DFT results

DFT-r2SCAN gives hexagonal Gd2O3 a total spin magnetic moment of the cell of 84 Bohr magnetons and a largest local magnetic moment (spin contribution) of 6.906 Bohr magnetons.

N12 predicts that the neutral F_i defect in ordered Ga0.75Al0.25Sb [P-4m2, no. 115] (cell size N_atoms = 32) (remark: doubtful) has a total spin magnetic moment of the cell of 0.335 Bohr magnetons and a largest local magnetic moment (spin contribution) of 0.082 Bohr magnetons.

TASK gives the neutral Va_O defect (site 1 of 2) in Sr3MoO6 [R-3, no. 148] (cell size N_atoms = 40) a total spin magnetic moment of the cell of 1.994 Bohr magnetons and a largest local magnetic moment (spin contribution) of 0.853 Bohr magnetons.

DFT-r2SCAN gives La substituting for U in UIr2 [Fd-3m] (1 in 8) (remark: doubtful) a total spin magnetic moment of the cell of 14.37 Bohr magnetons.

DFT-r2SCAN predicts that the Mg_Al defect (next to 4 P) in InAl3P3Sb [R3m, no. 160] (1-in-12 replacement) (remark: doubtful: the moment doesn't fit the electron count, so bands are partly filled on this k-mesh) has a total spin magnetic moment of the cell of 0.556 Bohr magnetons and a largest local magnetic moment (spin contribution) of 0.068 Bohr magnetons.

TASK gives the neutral Va_Y defect (site 3 of 3) in Y6TaNbO14 [C2/m, no. 12] (cell size N_atoms = 44) a total spin magnetic moment of the cell of 3 Bohr magnetons and a largest local magnetic moment (spin contribution) of 0.749 Bohr magnetons.

r2SCAN+D4 predicts that the Cd_Ga defect (site 1 of 4) in Ga4AlP3As2 [R3m, no. 160] (1-in-16 replacement) (remark: doubtful: the moment doesn't fit the electron count, so bands are partly filled on this k-mesh) has a total spin magnetic moment of the cell of 0.556 Bohr magnetons and a largest local magnetic moment (spin contribution) of 0.093 Bohr magnetons.

DFT-PBEsol gives the neutral Va_Br defect (4-fold site) in Na2SnBr4 [Cmmm, no. 65] (cell size N_atoms = 28) a total spin magnetic moment of the cell of 1 Bohr magnetons and a largest local magnetic moment (spin contribution) of 0.176 Bohr magnetons.